Within BEEF-vdW, Cr2InGaO6 in Pm (on the lattice of Mo2InGaO6) is found to have a DOS within ~0.2 eV of E_F of 0.349 states/eV per atom, a spin polarization P close to the Fermi level of 75.67 % and a maximum local spin moment of 2.976 μ_B. Within r2SCAN meta-GGA, the platinum bismuth telluride PtBiTe in Pmn21 (uniaxial [001] strain of +2.4%) is found to have a DOS within ~0.2 eV of E_F of 0.522 states/eV per atom, a strain energy of 4.532 meV atom⁻¹ and a uniaxial stress (tension positive) of 2.228 GPa. hcp Ag (biaxial ε_∥ = -1%, (11-20) plane) was studied in HSEsol, where its DOS within ~0.2 eV of E_F equals 0.240 states/eV per atom, its average electron speed at the Fermi level equals 14.64 10⁵ m/s, its strain energy equals 1.462 meV atom⁻¹ and its average in-plane stress (σ_xx + σ_yy)/2 (tensile > 0) equals -1.622 GPa. Within r2SCAN+SOC, BaSrCd2Zn2 in P-3m1 (remark: doubtful) is found to have a DOS within ~0.2 eV of E_F of 0.805 states/eV per atom. the manganese copper selenide MnCuSe2 in P-4m2 was studied in r2SCAN+rVV10, where its DOS within ~0.2 eV of E_F equals 0.404 states/eV per atom, its average electron speed at the Fermi level equals 3.969 10⁵ m/s, its spin polarization P close to the Fermi level equals 100 %, its polycrystalline shear modulus in the Voigt-Reuss-Hill approximation equals 14.56 GPa, its E_Hill equals 37.55 GPa and its c11 equals 66.97 GPa. Within BEEF-vdW, the cesium mercury iodide Cs2HgI in Cmcm (remark: doubtful) is found to have a DOS within ~0.2 eV of E_F of 0.522 states/eV per atom. Within HSE06 hybrid DFT, the Au-Cu compound AuCu in Pmmn is found to have a DOS within ~0.2 eV of E_F of 0.208 states/eV per atom and an average electron speed at the Fermi level of 13.40 10⁵ m/s. Within GGA-PBEsol, VTaGe4 in C2/m is found to have a DOS within ~0.2 eV of E_F of 0.352 states/eV per atom. orthorhombic WP2 (sheared by +2.25% between the [010] and [100] axes) was studied in GGA-PBEsol, where its DOS within ~0.2 eV of E_F equals 0.180 states/eV per atom, its ħω_p (directional average) equals 2.295 eV, its directionally averaged resistivity–mean free path product equals 41.05 10⁻¹⁶ Ω m², its strain energy equals 3.103 meV atom⁻¹ and its stress in shear equals 3.053 GPa. the titanium zirconium molybdenum nitride Ti2ZrMoN4 in P-6m2 was studied in HSE06 hybrid DFT, where its DOS within ~0.2 eV of E_F equals 0.512 states/eV per atom. Within DFT-LDA, La3Te2S in P-3m1 is found to have a DOS within ~0.2 eV of E_F of 0.644 states/eV per atom. Within optB86b-vdW, the Ta-Zr-W compound Ta3ZrW2 in P4/mmm (at the lattice parameters of Ta3NbW2) is found to have a DOS within ~0.2 eV of E_F of 0.959 states/eV per atom.